Formula & Symmetry & Case & Theory & Remark & Result \\
\hline
RuNiGe2 & P21 & (100) surface, 14.3 Å film & LDA & doubtful: it includes the strain energy of another functional's geometry & surface formation energy 1.95 J/m2 \\
GeSiN2O & Cm & - & PBE & - & lattice constant a 5.673 angstrom; unit-cell edge length b 9.167 angstrom; cell parameter along the c axis 5.034 angstrom; crystal density 3.672 g/cm³; nearest-neighbor distance averaged over all atoms 1.721 angstrom; lattice parameter β (conventional cell) 90.52 ° \\
cubic Laves phase CuBe2 & - & zinc incorporated on the copper sublattice, site fraction 1/8 & PBE & - & density of electronic states g(E) within roughly 0.4 eV on either side of the Fermi level 0.166 states/eV per atom \\
Sn5Li2 & No. 127 & (100)-oriented surface, 10.2 Å thick & PBEsol & - & surface formation energy 0.56 J/m2 \\